Calculated properties

formula  space group  system  functional  remark  result
gas-phase DEA reaction GeF₂I₂ + e⁻ → GeFI₂ + F⁻  -  -  PBE0-D3(BJ)//ωB97X-D3(BJ)  not checked against measurements  thermochemical threshold energy at 0 K 1.54 eV
reaction Ni(C₂H₄)(g) + e⁻ → Ni⁺(g) + C₂H₄(g) + 2e⁻  -  -  PBE0-D3(BJ)//ωB97X-D3(BJ)  not checked against measurements  thermochemical threshold energy at 0 K 8.86 eV
the reaction Co(acac)3* → Co(CH3C(O)CHC(CH2)O)(acac)2* + H* on Si-terminated CoSi2(111)  -  acac: acetylacetonate  rev-vdW-DF2  -  C-H distance in the transition state (breaking bond) 1.49 Å; magnitude of the transition state's imaginary frequency (rigid slab) 1218 cm-1; net Bader charge on the adsorbate in the transition state -1.35 e; zero-point correction to the forward barrier -0.15 eV
an O vacancy with added 2 H near the interface of amorphous Al2O3 on amorphous InGaZnO4  -  0.7 Å into the amorphous InGaZnO4 from interface 2  HSE06  one site in one model  net spin moment (charge state +2) 0.00 μB
O vacancy with added NH near the a-SiO₂/a-InGaZnO₄ interface  -  3.3 Å into the amorphous InGaZnO4 from interface 1  HSE06  one site in one model; the passivant doesn't stay bonded at the defect; this method missed its lab check  isotropic N-14 hyperfine coupling of the atom with the most spin (charge state +3) 38.3 MHz
Ge-doped InAs (F-43m, 5.6×10²⁰ cm⁻³, 3.12% of In sites substituted)  -  periodic array of neutral dopants, at the undoped r2SCAN+rVV10 lattice, no spin-orbit coupling  r2SCAN  not checked against measurements  number of free electrons per dopant 1
H-decorated MoS₂ single layer, 11.5 H adatoms per nm²  -  removal of one surface atom as H2S(g), 1.40 nm² cell  rev-vdW-DF2//r2SCAN+rVV10  not checked against measurements; a rebuilt layer, which a real surface needn't reach; an upper bound  removal energy (at the easiest site found, with any ligands taken from the surface) -0.86 eV
gas-phase dissociative ionization e⁻ + SiCl3(OiPr) → SiCl3 + OiPr⁺ (rearranged) + 2 e⁻  -  -  PBE0-D3(BJ)//ωB97X-D3(BJ)  not checked against measurements  thermochemical threshold energy at 0 K 10.47 eV
gas-phase reaction Al(N(CH3)2)2(dmap) → AlH(N(CH3)2)(dmap) + CH3NCH2  -  dmap: 1-dimethylamino-2-propoxide  PBE0-D3(BJ)  the same calculation in ωB97M-V missed its lab check on main-group barriers  activation enthalpy at 298 K (one step) 209.5 kJ/mol; activation entropy at 298 K and 1 bar (one step) -7 J/(mol K)
reaction of adsorbed cyclo[CH(O)CHCHCHCH] with adsorbed O to adsorbed cyclo[CCHCH(O)CHCH] and OH on Ru(101̄1)  -  -  harmonic transition-state theory on RPBE//rev-vdW-DF2  -  log10 of the forward rate constant in s⁻¹ (200 °C, per site at unit coverages) -3.1; log10 of the forward rate constant in s⁻¹ (300 °C, per site at unit coverages) -0.2; log10 of the forward rate constant in s⁻¹ (400 °C, per site at unit coverages) 1.8; log10 of the backward rate constant in s⁻¹ (300 °C, per site at unit coverages) 3.9
monoclinic ZrO₂  P2₁/c  platinum substitutional on zirconium (Pt_Zr), in its lowest form at each charge  HSE06  not checked against measurements  relaxation volume (charge +1, Fermi level at the valence band top) 0.4 Å³; relaxation volume (charge +1, Fermi level at the conduction band bottom) -0.2 Å³
wurtzite AlN  -  ruthenium substitutional on aluminum (Ru_Al), net spin 2 μB at charge -1 and 3 μB at charge -2  DD-r2SCAN  the spin is unsure; a lower electronic state was found; the carrier changes its orbital on the way; such barriers missed their lab check, and real ones can be far lower  classical capture barrier from the configuration-coordinate curves (electron capture at charge -1) 0.25 eV; Marcus capture barrier (electron capture at charge -1) 0.20 eV
4H-SiC  P63mc  B on C's site next to interstitial H, 4H polytype, charge -1, spin 1/2, on the quasi-cubic site of C, about Cs symmetry, nucleus: C with 4 Si at 1.87 to 1.89 Å, 3.44 Å from the atom with the most spin  HSE06  this charge is never the stable one  principal ¹³C hyperfine value (smallest in size) 31.3 MHz; principal ¹³C hyperfine value (middle in size) 31.6 MHz; principal ¹³C hyperfine value (largest in size) 38.2 MHz; core-polarization part of the isotropic ¹³C hyperfine coupling -1.68 MHz
Rh  Fm3̄m  randomly distributed B interstitials, 5.8 per 100 lattice sites, atoms at rest, averaged over directions  r2SCAN + Kubo-Greenwood on PBEsol geometries  not checked against measurements  residual resistivity 8.2 μΩ cm; residual resistivity per defect concentration 1.4 μΩ cm per % of sites
MoOCl₄···N₂H₄ reactant complex on the gas-phase addition pathway to Mo(NH₂NH)(OH)Cl₄  -  singlet  PW6B95-D3(BJ)//ωB97X-D3(BJ)  not checked against measurements  enthalpy at 298 K relative to the separated reactants -87.9 kJ/mol
W  Im-3m  F migration by the interstitial mechanism  r2SCAN+rVV10 + harmonic transition-state theory on rescaled r2SCAN geometries and vibrations  not checked against measurements; most of the impurity would be trapped at vacancies, so a measured diffusivity would be lower  log10 of the diffusivity in m²/s (100 °C) -11.6; log10 of the diffusivity in m²/s (400 °C) -9.6; log10 of the diffusivity in m²/s (800 °C) -8.6; activation energy of diffusion (Arrhenius slope at 400 °C) 0.34 eV; log10 of the diffusion prefactor D0 in m²/s (400 °C) -7.0
bare Cu(111)  -  reaction Ru(tmm)(CO)3 → Ru(CO)3* + tmm* (Ru(tmm)(CO)3 = tricarbonyl(trimethylenemethane)ruthenium) at a full inhibitor layer of 2,2,6,6-tetramethyl-3,5-heptanedione (enol) (bound by Hthd → C11H19O2* + ½ H2; 1.3 per nm²), 1.48 nm² cell, gas at 10 Pa  transition-state theory on rev-vdW-DF2//r2SCAN+rVV10  not checked against measurements; from a constrained structure, not a true saddle; the inhibitors move aside, over an unknown barrier; the top may be a constrained point on the way into the layer; with estimated vibrations  Arrhenius activation energy of the reaction from the adsorbed state (250 °C) 0.98 eV; log10 of the rate constant of the reaction from the adsorbed state in s⁻¹ (250 °C) 3.6; log10 of the reverse rate constant in s⁻¹ (250 °C) -1.8; log10 of the reaction probability per collision (250 °C) -13.0
gas-phase reaction [AlCl2(NEtMe)]2 → 2 AlCl2(NEtMe)  -  -  a collision-limit estimate on r2SCAN-D4//PBE0-D3(BJ)  not checked against measurements  log10 of an upper bound on the high-pressure rate constant in s⁻¹ (200 °C) -8.5; log10 of an upper bound on the high-pressure rate constant in s⁻¹ (300 °C) -3.3; log10 of an upper bound on the high-pressure rate constant in s⁻¹ (400 °C) 0.3
non-polar orthorhombic (Pbcn) Hf0.5Zr0.5O2 with Ti on 6.25% of the cation sites  -  clamped to the polar phase's (001) plane at -3% biaxial strain, in its own lowest orientation, one quasi-random Hf15Zr15Ti2O64 cell  HSE06 on r2SCAN+rVV10 geometries  not checked against measurements  calculated band gap (counting any defect levels) 5.3 eV
F adatom on a freestanding 1T-phase ZrS₂ monolayer  -  -  r2SCAN+rVV10 + SOC  the same atoms are lower as another defect; such values missed their lab check  transition level above valence band (+1/-1) 0.04 eV; transition level below conduction band (+1/-1) 1.46 eV; transition level relative to the vacuum level (+1/-1) -6.72 eV
single O₂ molecule in an interstitial position in low-density (5.24 g/cm³) amorphous InGaZnO₄  -  charge 0, as a triplet O2 molecule, with O bonded to no metal, and O bonded to no metal  r2SCAN  a learned potential made the glass  O-O bond length 1.206 Å; highest harmonic wavenumber of the defect's atoms, with the host held 1605 cm-1; mean Bader charge of that O -0.01 e
a-InGaZnO (In:Ga:Zn = 3:1:2)  -  O atom (bonded to 4 In; 2.83 Å from the defect) at interstitial H (charge -1; as H on metal; nearest metals In at 1.8 Å, In at 2.0 Å, In at 2.8 Å, In at 3.0 Å and In at 3.4 Å)  LAK on r2SCAN geometries  such values missed their lab check; a learned potential made the glass; usually not the lowest form at this charge; includes a lasting rearrangement of the glass; the sign means little, as η is near 1  quadrupole coupling C_Q of ¹⁷O -2.32 MHz
a-HfO₂ with a surface OH coverage of 6.7 per nm²  -  reaction O-[C4H12NSi]* + HfCl4 → O-HfCl3* + [C4H12NSi]Cl at a full inhibitor layer of bis(dimethylamino)dimethylsilane (bound by SiMe2(NMe2)2 + H* → SiC4H12N* + C2H7N; 1.7 per nm²), 1.19 nm² cell, gas at 10 Pa  transition-state theory on optB88-vdW//r2SCAN+rVV10  not checked against measurements; an unconfirmed saddle; one patch of a glass that a learned potential made; with estimated vibrations  log10 of the rate constant of the reaction from the adsorbed state in s⁻¹ (250 °C) -15.3
Fe at the Cu/β-Si₃N₄ coincidence phase boundary, (111) plane of Cu against (0001) plane of β-Si₃N₄  -  one solute atom per 0.50 nm², matched at 9:1 surface cells, rotated by 0°, Si3N4 strained by -0.3% and -0.3%  r2SCAN  this method missed its lab check; an idealized interface, with no sites tried inside the Si3N4; the conductor would break within itself first; the fracture surfaces are metastable  Rice-Wang change in the work of separation per solute atom (negative if embrittling) (solute on the Cu fracture surface) 0.52 eV; change in the work of separation per area (solute on the Cu fracture surface) 0.17 J/m²
gas-phase dissociative attachment (e + TaO(NH₂)₂ → NH₂ + TaO(NH₂)⁻)  -  -  CCSD(T)//ωB97X-D3(BJ)  not checked against measurements  thermochemical threshold energy at 0 K 3.49 eV
gaseous SiF3(SMe)  -  name: trifluoro(methanethiolato)silane  CCSD(T)//ωB97X-D3(BJ)  not checked against measurements  vertical ionization energy 10.32 eV; adiabatic ionization energy 9.83 eV; adiabatic electron affinity (the anion is in loosely held pieces) 0.74 eV; anion vertical detachment energy (the anion is in loosely held pieces) 4.39 eV
bond scission of adsorbed SiCl₂SiCl₃ that gives SiCl₃* and SiCl₂* on Si-terminated C54-type TiSi₂(111)  -  -  harmonic transition-state theory on optB88-vdW//rev-vdW-DF2  the same calculation in rev-vdW-DF2 missed its lab check on barriers  log10 of the forward rate constant in s⁻¹ (200 °C) 6.6; log10 of the forward rate constant in s⁻¹ (300 °C) 7.7; log10 of the forward rate constant in s⁻¹ (400 °C) 8.4; log10 of the backward rate constant in s⁻¹ (300 °C, per site at unit coverages) 5.8
bare Si(001) slab with the (2×1) reconstruction  -  band of the Ge-Si stretch of SiH2 bonded to C and Ge (one mode per cell) at the reacting site after the step SiH3CH3(g) → SiH2CH3* + H* (at neighbouring atoms of two dimers in one row (bare Ge and bare Ge)), 2.4 nm² cell  rev-vdW-DF2  the product may have lower forms  harmonic wavenumber 337 cm-1
the C11b MoSi2(110) / 4 atomic planes of rock-salt TiN(001) / C11b MoSi2(110) junction  -  listed from the bottom up, matched at 6:12:6 surface cells, strained by up to 2.5%, each crystal's close-packed rows turned from the last one's by 3° then 3°  r2SCAN + Landauer transport  this method missed its lab check on sharp joins of pure metals; an idealized interface; sensitive to the cell, as the crystal has few channels  specific resistance 13.2 fΩ m²; mean electron reflection probability 59.3 %; Landauer conductance per area 0.04501 ×10¹⁵ S/m²
the reaction CH3N* → CH3* + N* on Ni/Si-terminated NiSi(111)  -  -  rev-vdW-DF2  not checked against measurements  reaction energy (each species adsorbed separately) -0.44 eV
LaPd₂Ga₃  P6/mmm  r2SCAN structure  HSE06 + Boltzmann transport with a constant relaxation time  the same calculation in r2SCAN missed its lab check on Hall coefficients for a constant mean free path  ordinary weak-field Hall coefficient at 295 K (negative if electron-like) (field along a) 1.30 ×10⁻¹⁰ m³/C; ordinary weak-field Hall coefficient at 295 K (negative if electron-like) (field along c) 0.524 ×10⁻¹⁰ m³/C; ordinary weak-field Hall coefficient at 295 K (negative if electron-like) (averaged over directions) 1.04 ×10⁻¹⁰ m³/C
Ni₃Al  Pm3̄m  boron diffusing interstitially  PBEsol + harmonic transition-state theory on rescaled r2SCAN geometries and vibrations  not checked against measurements; run without spin, though r2SCAN would give the crystal moments  log10 of the diffusivity in m²/s (100 °C) -40.1; log10 of the diffusivity in m²/s (400 °C) -24.6; log10 of the diffusivity in m²/s (800 °C) -17.4; activation energy of diffusion (Arrhenius slope at 400 °C) 2.58 eV; log10 of the diffusion prefactor D0 in m²/s (400 °C) -5.3